Task: estimate the PBEsol result for SrAg2SnS4 [I222] (-1.6% uniaxial strain along [010]).
Answer: calculated VBM–CBM gap 0.00 eV

Task: estimate the GW (G0W0@PBEsol) result for zinc blende GaN [F-43m, no. 216] (-0.8% uniaxial strain along [110]).
Answer: calculated VBM–CBM gap 2.90 eV
When unstrained GaN (zincblende, F-43m) is measured, the band gap is 3.3 eV (0 K).

Task: estimate the HSE06 result for Zn2Cd2SSe2Te [Amm2].
Answer: calculated VBM–CBM gap 1.36 eV

Task: estimate the EV93 result for WCl3Br [C2/m, no. 12] (at 1 GPa).
Answer: calculated VBM–CBM gap 0.23 eV